Calculated properties

With HSE06, we obtain for a neutral H interstitial in Mg4HfTiO8 (space group C2/m) (28-atom cell) (remark: doubtful) a calculated widest gap near the Fermi level of 3.746 eV, a net spin moment of the cell of 0.000 μB and a largest spin moment on one atom of 0.450 μB.